Within PBEsol, the La2Pd4Al3(041) surface (Cmce, no. 64) is found to have a surface energy of 1.3 J/m². Within r2SCAN, the SiPN3(11-1) surface (Cc, no. 9) (remark: may be polar) is found to have a surface energy of 2.0 J/m². the Ca15CdGe16O48(021) surface (Cm, no. 8) was studied in r2SCAN, where its surface energy equals 1.3 J/m². the ferroelectric orthorhombic ZrO2(100) surface was studied in r2SCAN+rVV10 (remark: perhaps lowered by a distortion), where its surface energy equals 1.7 J/m². Measurements on ZrO2 (amorphous) find a mean surface energy of 0.7 J/m² (surface enthalpy, derived from experimental data). Within r2SCAN+rVV10, the (113) surface of Sc3CuGe3 (C2/m) is found to have a surface energy of 1.5 J/m². the Sc3CuSi2(013) surface (Pnma, no. 62) was studied in r2SCAN, where its surface energy equals 1.4 J/m². the Y6TeO12(0001) surface (R-3, no. 148) was studied in r2SCAN, where its surface energy equals 1.0 J/m². Within r2SCAN, the Fe5Ni3(221) surface (Cmmm, no. 65) is found to have a surface energy of 2.3 J/m². the Y3Zn2Al(11-20) surface (P-3m1, no. 164) was studied in r2SCAN+rVV10, where its surface energy equals 1.3 J/m². the BaMg9Ag2(112) surface (I4_1/amd, no. 141) was studied in r2SCAN, where its surface energy equals 0.8 J/m². Within r2SCAN, the Ca5Bi3O(112) surface (I4/mcm, no. 140) is found to have a surface energy of 0.6 J/m². Within r2SCAN, the Zr4Rh2N(211) surface (Fd-3m, no. 227) is found to have a surface energy of 2.1 J/m². Within r2SCAN, the Ru4AlGe3(3-1-21) surface (R3, no. 146) is found to have a surface energy of 2.1 J/m². Within r2SCAN, the TaRu2(103) surface (Pnma, no. 62) is found to have a surface energy of 3.0 J/m². the ZrSi26C27(110) surface (F-43m, no. 216) was studied in r2SCAN, where its surface energy equals 3.0 J/m². the Y2Ge(100) surface (Pnma, no. 62) was studied in r2SCAN, where its surface energy equals 1.0 J/m². the Fe4Rh3(10-10) surface (R-3m, no. 166) was studied in r2SCAN, where its surface energy equals 2.2 J/m². Within r2SCAN, the Zr2CdAl(001) surface (P4/mmm, no. 123) is found to have a surface energy of 1.6 J/m². Within r2SCAN+rVV10, the (0001) surface of Tl2SnAs2S6 (P-3) is found to have a surface energy of 0.2 J/m². the ErZr2Fe9(11-20) surface (R-3m, no. 166) was studied in r2SCAN, where its surface energy equals 2.3 J/m². Within r2SCAN, the TbY2Ni(021) surface (Pnma, no. 62) is found to have a surface energy of 1.1 J/m². the ZrZn3(111) surface (Pm-3m, no. 221) was studied in r2SCAN, where its surface energy equals 1.5 J/m². the Li2PbO3(10-1) surface (C2/c, no. 15) was studied in r2SCAN, where its surface energy equals 0.7 J/m². the Pb24O23Te(001) surface (Amm2, no. 38) was studied in r2SCAN+rVV10 (remark: may be polar), where its surface energy equals 0.3 J/m².